First-principles data

tantalum niobium carbide TaNbC [#156], Ta_Nb^×, 27-atom supercell, referenced to the pure elements | r2SCAN | formation energy E_f: -0.13 eV
α-NaH2N [Fddd], neutral H vacancy, 32-atom cell, from the pure elements | AM05 (remark: doubtful: it includes the strain energy of another functional's geometry) | formation energy E_f: 2.57 eV
Ga4TeSe2S [#156], Ga_i^×, 48-atom supercell, referenced to the pure elements | PBE+D3(BJ) (remark: doubtful) | formation energy E_f: 1.45 eV
ordered Hf0.5Ti0.5Si2 [#38], V_Hf^×, 30-atom supercell, referenced to the pure elements | PBE (remark: doubtful: it includes the strain energy of another functional's geometry) | formation energy E_f: 3.07 eV
tantalum tin sulfide TaSnS2 [#194], V_Ta^×, 32-atom supercell, referenced to the pure elements | PBE (remark: doubtful: it includes the strain energy of another functional's geometry) | formation energy E_f: 4.76 eV
GaAl2As2Sb [#156], Ga_Al^× (next to 1 As and 3 Sb), 24-atom supercell, referenced to the pure elements | PBEsol | formation energy E_f: 0.02 eV
BiScSTe2 [#160], Te_Bi^× (site 2 of 2), 30-atom supercell, referenced to the pure elements | PET-OMat-S (machine-learned potential) (remark: doubtful: it includes the strain energy of another functional's geometry) | formation energy E_f: 0.68 eV
iridium platinum oxide IrPtO4 [#164], V_O^× (next to 3 Pt), 24-atom supercell, referenced to the pure elements | PBE (remark: doubtful: it includes the strain energy of another functional's geometry) | formation energy E_f: 1.98 eV
manganese sulfide MnS [#166], V_Mn^×, 28-atom supercell, Mn-rich conditions | rSCAN (remark: doubtful: it includes the strain energy of another functional's geometry) | formation energy E_f: 2.48 eV
In5Al3P2Sb6 [#6], In_Sb^× (site 4 of 6), 32-atom supercell, referenced to the pure elements | r2SCAN+D4 (remark: doubtful: it includes the strain energy of another functional's geometry) | formation energy E_f: 1.67 eV
ScGe2SbTe5 [#156], Ge_Te^× (next to 6 Ge), 36-atom supercell, referenced to the pure elements | PBEsol (remark: doubtful: it includes the strain energy of another functional's geometry) | formation energy E_f: 1.50 eV
SiO2 [#1], V_O^× (site 5 of 8), 24-atom supercell, O-rich conditions | LDA (remark: doubtful: it includes the strain energy of another functional's geometry) | formation energy E_f: 6.13 eV
ordered W0.5Mo0.5O3 [#99], Mo_W^×, 32-atom supercell, referenced to the pure elements | r2SCAN (remark: doubtful) | formation energy E_f: 0.86 eV
hafnium niobium carbide HfNbC2 [#123], B_i^×, 32-atom supercell, referenced to the pure elements | PBEsol (remark: doubtful) | formation energy E_f: 2.46 eV
ordered Sn0.25Si0.75 [#166], V_Si^× (next to 4 Si), 32-atom supercell, Sn-rich conditions | PBEsol | formation energy E_f: 3.07 eV
Cd2SiGeAs4 [I-4], neutral Ge vacancy, 32-atom cell, from the pure elements | r2SCAN | formation energy E_f: 3.29 eV
hafnium tin sulfide HfSn3S8 [#166], Sn_S^× (next to 3 Sn), 24-atom supercell, referenced to the pure elements | PBEsol | formation energy E_f: 0.61 eV
NbV3O8 [Cmmm], neutral O vacancy (site 2 of 3), 24-atom cell, from the pure elements | r2SCAN+rVV10 (remark: doubtful: it includes the strain energy of another functional's geometry) | formation energy E_f: 4.56 eV
ordered Ge0.2Si0.8 [#5], Si_i^×, 30-atom supercell, Ge-rich conditions | r2SCAN (remark: doubtful: it includes the strain energy of another functional's geometry) | formation energy E_f: 4.48 eV
Ru2RhNiAl4 [R-3m], neutral Al-on-Ru antisite, 32-atom cell, from the pure elements | PET-OMat-S (machine-learned potential) | formation energy E_f: 1.63 eV
2H-BaCoO3, V_Co^×, 30-atom supercell, referenced to the pure elements | PBEsol | formation energy E_f: 5.10 eV
In4AlP3Sb2 [#8], Al_In^× (site 2 of 4), 30-atom supercell, referenced to the pure elements | r2SCAN | formation energy E_f: -0.23 eV
rutile-type ZrO2, V_Zr^×, 24-atom supercell, Zr-rich conditions | PBE | formation energy E_f: 16.52 eV
BAl3P2As2 [P3m1], neutral O interstitial, 32-atom cell, from the pure elements | AM05 (remark: doubtful: it includes the strain energy of another functional's geometry) | formation energy E_f: -2.40 eV